First-principles data

- RhCo in P3̄m1: HISS calculated band gap 0.00 eV
- YNi₂Sb₂, (100)-oriented film, with a thickness of about 9 Å, orientation given in the ordered crystal's own axes: HSEsol vacuum work function 4.33 eV
- CuCdZn2O4 in P3m1: DFT-r2SCAN mean density of states in a window of roughly ±0.4 eV centred on E_F 0.242 states/eV per atom, spin polarization P close to the Fermi level -74.02 %, maximum site-projected spin moment 0.633 μ_B
- SiGeSb2Se6 in R3: rev-vdW-DF2 (remark: doubtful: the gap is so narrow that the bands may be inverted) electron effective mass m* 0.12 m_0
- RhCoCu2Al6 in P3m1, neutral Co-on-Al antisite (next to 6 Al, 4 Cu and 1 Rh), 30-atom cell, from the pure elements: r2SCAN+rVV10 E_f 1.49 eV
- Rb₂PdBrCl₂I in Amm2: DFT-r2SCAN (remark: doubtful) orientationally averaged effective hole mass (harmonic average) 1.973 m_0
- LuCuSi in P6₃/mmc, (112̄0)-oriented surface, 4.1 Å thick: optB88-vdW VBM depth below vacuum 4.26 eV
- LaC₈ in P6/mmm, (101̄1)-oriented surface, 9.5 Å thick: DFT-PBEsol calculated band gap 0.00 eV
- Ti4CuBi2 in I4/mcm, (101) surface, 6.5 Å film: DFT (LDA) vacuum work function 4.03 eV
- HfV₂Ga₄ in I4/mmm, (101)-oriented surface, 8.0 Å thick: vdW-DF3-opt1 mean density of states in a window of roughly ±0.2 eV centred on E_F 0.839 states/eV per atom
- MgZrNi2 in Fm-3m, (110) surface, 4.4 Å film: DFT-r2SCAN mean density of states in a window of roughly ±0.2 eV centred on E_F 0.893 states/eV per atom
- InGa₂N₂As in P3m1, neutral As_In (site 1 of 2), 48-atom simulation cell: DFT (LDA) maximum site-projected spin moment 0.000 μ_B
- Fe₂HfSi₂ in Pbcm, (010)-oriented surface, 3.5 Å thick: PBEsol+SOC total magnetic moment per atom 0.17 μB per atom
- fluorite-type PtIn₂, Na_In, 1/16 substitution: DFT-HSE06 mean density of states in a window of roughly ±0.4 eV centred on E_F 0.323 states/eV per atom
- Zr3GaN2 in P63/mmc, As substituting for N, 1 in 12: DFT-HSE06 mean density of states in a window of roughly ±0.4 eV centred on E_F 0.324 states/eV per atom
- IrCo in I4₁/amd, (001)-oriented surface, 7.4 Å thick: DFT-PBEsol total magnetic moment per atom 0.63 μB per atom
- YHfCoAs2 in P63mc, neutral As vacancy (3-fold site), 30-atom cell: DFT-HSE06 calculated electronic gap between occupied and empty levels 0.000 eV
- Y₂Au₃Si in Pmm2: DFT-PBEsol mean density of states in a window of roughly ±0.4 eV centred on E_F 0.474 states/eV per atom
- Bi2SbGaTe6, As substituting for Te (site 5 of 6) in a sheet, 1 in 12: DFT (LDA) vacuum work function 5.40 eV
- Pd₉PtAl₄ in P1, mid pair: DFT-r2SCAN (remark: doubtful: the reference from which the result counts may be unsound) defect–defect interaction energy (negative if attractive) -0.005 eV
- Cu3Ga3Se2Te4 in Cc, P substituting for Se (site 1 of 2), 1 in 4: DFT-r2SCAN lattice parameter a 20.30 Å, cell parameter along the b axis 8.278 Å, lattice parameter c 7.160 Å, average nearest-neighbor distance at the 4-coordinate dopant site 2.287 Å, ΔV_atom/V_atom -1.378 %
- PbTe₃ in P4/nmm, (100)-oriented surface, 11.2 Å thick: HSE12 (remark: doubtful: it includes the strain energy of another functional's geometry) specific surface energy 0.17 J m⁻²
- GaInAs2 in Pmc21, (110) surface, 3.6 Å film: sX-LDA calculated band gap 2.01 eV [experiment: Ga0.5In0.5As (alloy, F-43m): band gap = 0.72 eV (polycrystal, 300 K, direct, n = 5e16 to 2.5e18 cm-3, photoconductivity)]
- MgIr2Sn2 in P-3m1, (0001) surface, 10.8 Å film: DFT-PBEsol vacuum work function 4.62 eV
- Cu₄In₂SnSb in Pm: MACE-MPA-0 (machine-learned potential) bulk modulus 69 GPa
- Zr₂Ti₃Ge₄ in P2₁/c, (010)-oriented surface, 10.3 Å thick: HSEsol vacuum work function 3.32 eV
- Rb2PdF2Cl2 in Cmmm, neutral Pd interstitial, 28-atom cell: vdW-DF2 (remark: doubtful: the moment doesn't fit the electron count, so bands are partly filled on this k-mesh) calculated width of the largest electronic gap close to E_F 1.248 eV, calculated electronic gap between occupied and empty levels 0.000 eV
- PtPdSi2 in P21/m, neutral Si vacancy (site 2 of 2), 32-atom cell, from the pure elements: DFT-PBEsol E_f 1.09 eV
- BaScAuTe₃ in P2₁/m, (010)-oriented surface, 13.0 Å thick: DFT-HSE06 specific surface energy 0.41 J m⁻²
- La₂Ir₄AsP₃ in P4̄m2: r2SCAN+SOC mean density of states in a window of roughly ±0.4 eV centred on E_F 0.439 states/eV per atom
- CaPbMo2O8 in I-4: DFT-PBEsol electron effective mass m* 1.95 m_0
- ThNiPb in F4̄3m, (110)-oriented surface, 9.3 Å thick: DFT-r2SCAN specific surface energy 1.34 J m⁻²